Simulation summary

Task: estimate the PBEsol result for a foreign In atom on the (111) crystal face of Cu [Fm$\bar{3}$m] (unreconstructed vicinal (332), close-packed B-type steps (triangular microfacet), terrace width 11.7 Å, one In per 7.6 Å of step length, In adatom at an hcp terrace site) (remark: converged only to about 0.04 eV).
Answer: ΔΦ relative to the clean surface -0.40 eV

Q: What does PBEsol give for the solute Sn on the (110) surface of Mo [Im-3m] (unreconstructed, with the step along [1-11], on the vicinal (5 4 -1) surface with terraces 11.5 Å wide, one Sn per 8.1 Å of step, with Sn in place of a top-layer Mo atom in the terrace's middle) (remark: converged only to about 0.04 eV)?
A: The ΔΦ relative to the clean surface is -0.03 eV.